- S4 Se4 Sn1 W3 in Pm, neutral tin-on-tungsten antisite defect (Sn_W) (next to 1 S and 5 Se), 24-atom supercell, elemental reference states: rVV10 formation energy E_f 3.29 eV
- Mo4 Ta5(110) surface in I4/mmm, d_slab = 13.6 Å: PBEsol N(E) within ~0.2 eV of E_F 0.799 states/eV per atom
- Ni2 Si2 Y3(010) surface in Immm, d_slab = 6.1 Å: PBEsol surface energy γ 1.62 J m-2
- WRh3 in P63/mmc, Hf substituting for W, 1 in 6: r2SCAN a 5.478 Å, lattice parameter c 4.366 Å, mean distance between the dopant and its 12 nearest neighbours 2.755 Å, relative change in volume per atom 1.041 %
- Rh3 Ru1(100) surface in I4/mmm, d_slab = 7.5 Å: PBEsol electron work function 5.21 eV
- Al6 In1 N8 Sc1 in P3m1: HSE06 theoretical largest gap near E_F 2.625 eV, theoretical energy gap between occupied and unoccupied states 2.625 eV
- ordered OsSi0.5Ge0.5 in P2_1: HSE06 (remark: doubtful) electron band mass 1.33 m₀
- Ca1 Cu1 Ga1 La1(110) surface in F-43m, d_slab = 5.1 Å: r²SCAN+SOC surface energy γ 0.79 J m-2
- Ca5 Mg1 in P-6m2: r2SCAN N(E) within ~0.4 eV of E_F 1.117 states/eV per atom
- Ga1 Li1 O8 Rh4 in F-43m, neutral rhodium-on-gallium antisite defect (Rh_Ga), 56-atom simulation cell: HSE06 theoretical largest gap near E_F 2.134 eV, theoretical energy gap between occupied and unoccupied states 0.000 eV, net spin magnetisation per cell 2 μB, maximum local spin moment 1.861 μB
- Ba3 La1 O8 Ru1 Zn1 in Amm2: r2SCAN (remark: doubtful) directionally averaged hole effective mass (harmonic mean) 4.211 m₀
- Hf4 Pd1 Rh1 in Cmmm: PET-OMat-S (machine-learned potential) lowest optical-branch frequency at the BZ center (negative for an imaginary mode) 77.93 cm⁻¹
- Ga5AlSn in P4/mmm: PBEsol N(E) within ~0.4 eV of E_F 0.406 states/eV per atom
- Mg1 P2 Zn2, (11-20) surface slab, thickness ≈ 8 Å, indices referred to the ordered cell, Cd substituted for the outermost Zn: PBEsol E_vac − E_VBM 4.40 eV
- clinopyroxene MgGeO3 in C2/c, Si substituting for Ge, 1 in 8: TM (remark: doubtful: it includes the strain energy of another functional's geometry) substitution energy E_sub -3.19 eV
- CuPS in Pnma, (010) surface, 8.8 Å film: PBEsol N(E) within ~0.2 eV of E_F 0.363 states/eV per atom